DFT results

formula  space group  system  theory  remark  ΔE$_f$ [eV]
Mg$_2$Sc$_2$Au$_2$AgZn  #115  neutral silver antisite on the gold site (site 2 of 2), 32-atom cell, μ$_i$ = μ$_i$(pure element)  rMS-RPBEl  doubtful: it includes the strain energy of another functional's geometry  1.08
Ga$_5$Al$_3$As$_2$Sb$_6$  #6  neutral vacancy on the aluminum sublattice (next to 2 As and 2 Sb), 32-atom cell, μ$_i$ = μ$_i$(pure element)  HSE  doubtful  3.47
Na2AgSbBr6  R3  neutral Ag vacancy, 40-atom cell, from the pure elements  GGA-PBEsol  -  0.56
PtAu  #129  neutral platinum antisite on the gold site, in the platinum-rich limit, using a cell of 36 atoms  GGA-PBEsol  -  0.19
Rb2NaInF6  Fm-3m  neutral Rb interstitial, 30-atom cell, from the pure elements  r²SCAN  doubtful: a missing or small moment may come from starting with too little spin, or none  3.84
HgZn$_5$S$_6$  #156  neutral vacancy on the zinc sublattice (site 3 of 5), 36-atom cell, μ$_i$ = μ$_i$(pure element)  r²SCAN  -  4.48
TaPd$_9$Sb$_2$  #123  neutral tantalum antisite on the palladium site (site 4 of 4), 24-atom cell, μ$_i$ = μ$_i$(pure element)  HSE  doubtful: it includes the strain energy of another functional's geometry  0.90
La8P4S3  C2/m  neutral S vacancy (site 1 of 2), 30-atom cell, from the pure elements  HSE  doubtful: it includes the strain energy of another functional's geometry  5.05
Pd$_7$Ag$_5$  #25  neutral vacancy on the silver sublattice (next to 6 Ag and 6 Pd), in the palladium-rich limit, using a cell of 36 atoms  PET-OMat-S (machine-learned potential)  -  1.00
Zr4GaSnN2  P-6m2  neutral Sn vacancy, 32-atom cell, from the pure elements  GGA-PBEsol  doubtful  2.39
InGa$_6$As$_3$Sb$_4$  #44  neutral vacancy on the antimony sublattice (site 1 of 4), 28-atom cell, μ$_i$ = μ$_i$(pure element)  MS-PBEl  doubtful: it includes the strain energy of another functional's geometry  1.70
Ge$_9$Si$_5$  #8  neutral vacancy on the silicon sublattice (site 4 of 5), in the silicon-rich limit, using a cell of 42 atoms  r²SCAN  -  3.52
TiTa$_5$C$_3$  #146  neutral vacancy on the titanium sublattice, 36-atom cell, μ$_i$ = μ$_i$(pure element)  HSE  doubtful: it includes the strain energy of another functional's geometry  6.21
La$_2$Zn$_5$Al$_3$  #115  neutral carbon interstitial, 30-atom cell, μ$_i$ = μ$_i$(pure element)  PET-MAD-S 1.6 (machine-learned potential)  -  0.97
In$_2$Ga$_4$P$_3$Sb$_3$  #156  neutral vacancy on the indium sublattice (next to 3 P and 1 Sb), 48-atom cell, μ$_i$ = μ$_i$(pure element)  r2SCAN+rVV10  -  3.32
VTiTaO$_6$  #102  neutral titanium antisite on the vanadium site, 36-atom cell, μ$_i$ = μ$_i$(pure element)  SCAN+rVV10  doubtful: it includes the strain energy of another functional's geometry  -1.63
ordered Ta$_{0.5}$Nb$_{0.5}$W  #47  neutral vacancy on the tantalum sublattice, 32-atom cell, μ$_i$ = μ$_i$(pure element)  r²SCAN  -  3.72
FrTl$_2$Cl$_3$  #139  neutral thallium antisite on the francium site, 30-atom cell, μ$_i$ = μ$_i$(pure element)  GGA-PBEsol  -  1.73
W2GaSi3  P4mm  neutral W vacancy (next to 4 Ga and 6 Si), 24-atom cell, from the pure elements  GGA-PBEsol  -  3.00
InGa7TeSe7  P1  neutral Se vacancy (site 5 of 7), 32-atom cell, from the pure elements  vdW-DF-cx  doubtful: it includes the strain energy of another functional's geometry  2.97
ZrIr2Pd  P4/mmm  neutral Ir-on-Zr antisite, 32-atom cell, from the pure elements  r2SCAN+SOC  -  4.42
Y6GaTe5  C2/m  neutral Y vacancy (site 1 of 2), 36-atom cell, from the pure elements  r2SCAN+SOC  doubtful: it includes the strain energy of another functional's geometry  1.52
ordered Mg$_{0.5}$Cd$_{0.5}$S  #156  neutral interstitial magnesium, 32-atom cell, μ$_i$ = μ$_i$(pure element)  SevenNet-l3i5 (machine-learned potential)  -  0.75
PtSbAs  #198  neutral antimony antisite on the arsenic site, 48-atom cell, μ$_i$ = μ$_i$(pure element)  PET-OMAD-S+D3(BJ) (machine-learned potential)  -  0.20